Within DD-r2SCAN, O on N's site next to a vacancy of N in Si2N2O in Cmc21 (in its lowest form at each charge) (remark: not checked against measurements) is found to have a relaxation volume in charge state -1 with the Fermi level at the valence band maximum of 3.9 Å^3 and a trace of the relaxation volume tensor for q = -1, EF at the CBM of -6.2 Å^3. Cu self-diffusion along the Σ7 (321)[-111] symmetric tilt grain boundary in fcc Cu was studied in RPBE (remark: the same calculation in r2SCAN missed its lab check), where its E_f(V_Cu) equals 0.29 eV and its E_f(Cu_i) equals 0.44 eV. H_As in GaAs (q = -2, H displaced from the lattice site on relaxation, similar to a vacancy–interstitial complex) was studied in r2SCAN meta-GGA, where its shortest H–Ga distance among the neighbors of H and of its initial site equals 1.62 Å, its H–Ga distance for the 2nd nearest Ga atom among the neighbors of H and of its initial site equals 1.83 Å, its interatomic distance between H and the 3rd through 4th nearest of the gallium atoms neighboring it or its unrelaxed position equals 3.13 Å and its hydrogen–arsenic separation (2 closest As atoms neighbouring H or its initial position) equals 3.16 Å. the gas-phase dissociation In(allyl)Me2⁻ (rearranged) → InMe2 + allyl⁻ was studied in ωB97M-V//ωB97X-D3(BJ) (remark: not checked against measurements), where its dissociation energy D_0 equals 2.07 eV. S in place of one Si atom in the top plane of the Si-terminated MnP-type RhSi(011) surface (b < a < c setting) was studied in BEEF-vdW on rescaled rev-vdW-DF2 geometries (remark: the same calculation in rev-vdW-DF2 missed its lab check on pure metals), where its E_sub (S from H2S(g) − H2(g), Si to Si(s)) equals -0.11 eV. the gas-phase dissociation GeMeCl⁺ → GeMe⁺ + Cl was studied in ωB97M-V//ωB97X-D3(BJ) (remark: not checked against measurements), where its dissociation energy D_0 equals 2.29 eV. Within transition-state theory on optB88-vdW//r2SCAN+rVV10, the reaction aniline → NHPh* + H* (by N-H scission, opening one of the surface's Si-Si bonds) on OH- and H-passivated Si(100)-(2×1) with one of each on every dimer and the OH groups lined up on a single side of the row (in-plane cell area 1.18 nm², pressure of the gas 10 Pa) (remark: r2SCAN+rVV10 missed its lab check on sticking probabilities; the saddle covers only part of the step) is found to have an Arrhenius activation energy at 250 °C, relative to the adsorbed state of 1.26 eV, a log10 of the rate constant from the adsorbed state in s⁻¹ at 250 °C of 0.8, a log10(k_rev/s⁻¹) at 250 °C of -0.6 and a log₁₀ of the forward reaction rate per surface site (s⁻¹) at 250 °C, back reaction ignored of -5.3. Within r2SCAN on r2SCAN+rVV10 geometries, intact adsorbed MoOCl4 on adsorbate-free Ir(111) (adsorbate coverage of 0.98 per nm²) (remark: partly dissociated, with a bond stretched by over 18%; at best metastable, as a reacted form is lower) is found to have a work function Φ of the adsorbate/substrate system of 5.83 eV. Within PBEsol + Boltzmann transport with a constant relaxation time, B2 TiOs in Pm-3m (r2SCAN-optimized geometry) (remark: the same calculation in r2SCAN missed its lab check on Hall coefficients for a constant mean free path) is found to have an ordinary RH at 295 K (low-field limit, negative if electron-like) of 5.24 ×10⁻¹⁰ m³/C. oxygen vacancy in amorphous gallium–zinc oxide (Ga:Zn atomic ratio 1:5) (simulation cell of 150 atoms, sample ID 3) was studied in HISS + transition-state theory with r2SCAN prefactors (remark: a learned potential made the glass; not checked against measurements), where its log10 D (cm²/s) at 100 °C, EF at the CBM, with trapping in charge state 0 equals -43.1, its log10 D (cm²/s) at 200 °C, EF at the CBM, with trapping in charge state 0 equals -34.3, its log10 D (cm²/s) at 300 °C, EF at the CBM, with trapping in charge state 0 equals -28.6 and its log10 D (cm²/s) at 400 °C, EF at the CBM, with trapping in charge state 0 equals -24.6. Within PBEsol + non-self-consistent spin-orbit coupling on rescaled r2SCAN geometries, an isolated [110] wire in vacuum, 0.8 nm in diameter, of TaAs in I41md (14 atoms/cell, cell formula Ta7As7) (remark: partly reconstructed from the ideal cut) is found to have a DOS at EF of 0.241 states/(eV atom). Within ωB97M-V//ωB97X-D3(BJ), the gas-phase dissociation SiBr2I → SiBrI + Br (remark: not checked against measurements) is found to have a 0 K bond dissociation energy of 2.06 eV. Within ωB97M-V//ωB97X-D3(BJ), gaseous Ge2 (name: digermanium) (remark: not checked against measurements) is found to have a vertical ionization potential of 7.57 eV, an adiabatic ionization potential of 7.55 eV, a vertical electron affinity of 1.79 eV, an EA_ad of 1.82 eV and an anion VDE of 1.89 eV. Within r2SCAN with spin–orbit coupling + a Boltzmann size-effect model, L12 Al3Lu in Pm-3m (orientation-averaged, single crystal, diffuse surface scattering (p = 0)) (remark: not checked against measurements; its bulk resistivity comes from a calculation that missed its lab check) is found to have a ρ_film (5 nm, 295 K) of 18.8 uOhm cm, a ρ_film (10 nm, 295 K) of 13.2 uOhm cm, a ρ_film (20 nm, 295 K) of 10.1 uOhm cm and a ρ_film (50 nm, 295 K) of 8.15 uOhm cm. A Cl atom (in CH3Cl3MoO; bonded to Mo; accepting an H bond from O; one of 3 alike) of the adsorbed product of the step O-MoCl4* + MeOH → O-MoCl3(OMe)* + HCl (earlier: MoCl5 binds at O-H and loses Cl as HCl) on SiO2(101) (α-cristobalite, single SiOH: 4.9 nm⁻²) (adsorbate coverage of 0.61 per nm²) was studied in r2SCAN on r2SCAN+rVV10 geometries (remark: the product may have lower forms), where its ground-state QTAIM charge of Cl equals -0.54 e, its Cl Bader charge (core-hole state, incl. hole charge) equals 0.08 e, its adsorbate Bader electron gain in the core-hole state (overstates charge transfer) equals 0.16 and its difference between the highest and lowest initial-state Cl 2p3/2 shifts of like atoms equals 0.53 eV. An O atom (bonded to 1 In, 1 Ga and 2 Zn; to 1 In, 1 Ga and 1 Zn without the defect; 3.20 Å from the defect) at an O vacancy holding two H (charge +2; as one H on metal and a hydroxyl; the missing O was bonded to 3 In and 1 Ga; nearest metals In at 2.2 Å, In at 2.2 Å, In at 2.3 Å, Ga at 2.4 Å and In at 3.1 Å) in amorphous mixed oxide of indium, gallium and zinc in the atomic proportions 4:1:1 was studied in r2SCAN meta-GGA (remark: such values missed their lab check; a learned potential made the glass), where its ¹⁷O QCC (C_Q) equals -2.25 MHz and its electric field gradient asymmetry parameter equals 0.17. Within r2SCAN + transition-state theory with a kT/h prefactor, a regular Ga-O bond near the interface of amorphous Al2O3 on amorphous InGaZn4O7 (0.3 Å into the amorphous InGaZn4O7 from interface 1, total charge 0, reaction: Ga-O + H2 → Ga-H + H-O) (remark: one path at one site in one model; an end point may not be fully relaxed; the products have a lower arrangement; not checked against measurements) is found to have a log10 of the backward rate constant in s⁻¹, including ZPE correction, at 125 °C of 10.8 and a log10 of the backward rate constant in s⁻¹, including ZPE correction, at 400 °C of 11.9. Within DFT (PBEsol), Be_Ru in Ru (remark: this method missed its lab check) is found to have a trace of the relaxation volume tensor of -2.9 Å^3, a formation energy sensitivity to equibiaxial tensile strain in the (001) plane, ∂E_form/∂ε of 102 meV/% and a formation energy change per unit tensile strain under [100] uniaxial stress of 38 meV/%. Within PBEsol on r2SCAN+rVV10 geometries, a freestanding Hf0.5Zr0.5O2 membrane with (011) faces and 8 cation layers, derived from the polar oIII polymorph (Pca2_1) (P ∥ c, alternating Hf/Zr planes, 1×2 cell, 1 OH⁻ (+ face) and 1 H⁺ (− face) adsorbed per 75 Å²) (remark: not checked against measurements; includes the effect of the field from its faces' net charge; rough, as the bare film leaves this phase) is found to have a reaction energy relative to the bare film per pair of charges added to the surfaces, with uptake of H2O (negative if favorable) of 0.671 eV. Within r2SCAN+rVV10, the reaction ethanedithiol → S* + C2H4* + S* + H* + H* (in which further bonds part too; ethanedithiol = 1,2-ethanedithiol) on clean tungsten (110) surface (1.13 nm² surface unit cell) (remark: not checked against measurements; other bonds change too) is found to have an annealed-surface reaction energy, separated reactants to adsorbed products of -9.60 eV. Within HSE06 hybrid DFT, the O-site Cl dopant in amorphous InGaZnO (In/Ga/Zn = 4/2/3) (average over sites, Fermi energy at the conduction band bottom, with respect to ½Cl2 and ½O2) (remark: a learned potential made the glass; not checked against measurements) is found to have a defect formation energy, q = +1 of 1.72 eV. H2O adsorbed on a full inhibitor layer of CF3COOH (bound by CF3COOH + NH2* → C2O2F3* + NH3; 3.4 per nm²) on amorphous Si3N4, surface groups: 4.3 NH2/nm² + 4.3 NH/nm² (in-plane cell area 1.16 nm², pressure of the gas 10 Pa) was studied in transition-state theory on HSE06-D3(BJ)//r2SCAN+rVV10 (remark: r2SCAN+rVV10 missed its lab check on layers' densities and losses; one patch of a glass that a learned potential made; the slab has a lower form), where its common logarithm of the fraction of sites occupied by the intact molecule at equilibrium at 250 °C, disregarding reactions equals -6.0. Cl substituting for Cu at the coincidence interface of Al-terminated θ-CuAl2(001) with TiN(001) (one solute atom per 0.72 nm², matched at 1:4 surface cells, rotated by 0°, TiN strained by 0.3% and 0.3%) was studied in r2SCAN meta-GGA (remark: not checked against measurements; an idealized interface, with no sites tried inside the TiN), where its surface segregation energy from a substitutional site in bulk CuAl2 to the TiN fracture surface (negative if favorable) equals -3.54 eV. the reaction 16/3 Al3Sc(s) + [Sc(N(CH3)2)3]2(g) → 4 Al4C3(s) + 4/3 ScH2(s) + 6 ScN(s) + 50/3 H2(g) was studied in optB88-vdW//rev-vdW-DF2 (remark: this method missed its lab check, putting depositions too far uphill), where its electronic contribution to the reaction energy equals -15.90 eV, its ΔG at 200 °C with each gas at 1 bar equals -27.44 eV, its ΔG at 300 °C with each gas at 1 bar equals -28.99 eV and its ΔG at 400 °C with each gas at 1 bar equals -30.60 eV.